Simulation summary

## (101) surface of tetragonal (P42/nmc) ZrO2, indexed on the primitive cell, bare, lowest termination found
r2SCAN+rVV10 results
remark: not checked against measurements
surface energy: 1.46 J/m²

## o-Hf0.5Zr0.5O2(010) surface (polar Pca21 phase), polar axis c, bare, lowest termination found
r2SCAN+rVV10 results
remark: not checked against measurements
surface energy: 2.04 J/m²